First-principles data

With r2SCAN+rVV10, we obtain for tetragonal lanthanum palladium telluride (La5PdTe4) (I4/mmm, No. 139) a N_5d(EF) of La in states/(eV·La atom) of 1.05, a N_4f(EF) of La in states/(eV·La atom) of 0.14, a N_4d(EF) of Pd in states/(eV·Pd atom) of 0.18, a N_5s(EF) of Te in states/(eV·Te atom) of 0.003 and a N_5p(EF) of Te in states/(eV·Te atom) of 0.055.
Calculations on cubic iron nickel ruthenium germanide (FeNiRuGe) (F-43m, No. 216) with r²SCAN yield a N_3d(EF) of Fe in states/(eV·Fe atom) of 1.31, a N_3d(EF) of Ni in states/(eV·Ni atom) of 1.58, a N_4d(EF) of Ru in states/(eV·Ru atom) of 1.23, a N_4s(EF) of Ge in states/(eV·Ge atom) of 0.032 and a N_4p(EF) of Ge in states/(eV·Ge atom) of 0.36.